Simulation summary

Q: What does r2SCAN meta-GGA give for an O atom (bonded to 1 Ga and 2 Zn at 1.79 to 1.97 Å) in amorphous indium gallium zinc oxide with an atomic ratio of In:Ga:Zn = 5:1:6 (defect-free, quenched sample 6) (remark: such values missed their lab check; a learned potential made the glass)?
A: The ¹⁷O NMR quadrupolar coupling parameter C_Q is 4.33 MHz and the ηQ is 0.45.